Calculated properties

Within r2SCAN+rVV10, Mo(100) + 7.6 H/nm² (adsorbed on the bare surface) (0.79 nm² cell) (remark: from a provisional projection; r2SCAN+rVV10's magnetism here may be an artefact) is found to have a mean ICOHP of the intact back bonds to Mo before the modification (surface Mo bonded to 1 H of the added atoms) of -2.18 eV and a mean ICOHP of the intact back bonds to Mo after the modification (surface Mo bonded to 1 H of the added atoms) of -1.93 eV. Within r2SCAN+rVV10, a MoS2 monolayer with an Cl adatom density of 8.6 nm⁻² (1.40 nm² cell) (remark: a rebuilt layer, which a real surface needn't reach; from a provisional projection; its electronic state is in doubt) is found to have a mean ICOHP of the intact back bonds to Mo before the modification (surface S bonded to 1 Cl of the added atoms) of -3.46 eV and a mean ICOHP of the intact back bonds to Mo after the modification (surface S bonded to 1 Cl of the added atoms) of -3.62 eV.